Computed values

| crystal | symmetry | case | method | result |
|---|---|---|---|---|
| Sr2Zn3Al5 | P-4m2 | +1.5% biaxial strain in the (110) plane | r2SCAN | E(ε) − E(0) 3.149 meV atom⁻¹; average in-plane stress (σ$_{xx}$ + σ$_{yy}$)/2 (tensile > 0) 1.658 GPa |
| La4Sc4Ge4CN | Cmmm | +1.6% uniaxial strain along [100] | r2SCAN | near-Fermi-level density of states (DOS, window half-width ≈ 0.4 eV) 0.492 states/eV per atom; E(ε) − E(0) 3.128 meV atom⁻¹; tension-positive uniaxial stress 2.819 GPa |
| LaNi2In | Amm2 | - | SevenNet-l3i5 (machine-learned potential) | frequency of the lowest Γ-point optical mode (negative values denote imaginary frequencies) 78.10 cm-1 |
| Cd$_{2}$Hg$_{2}$Zn$_{4}$SeS$_{7}$ | Pm | - | PET-OMAD-S (machine-learned potential) | mean atomic volume 22 Å³ per atom |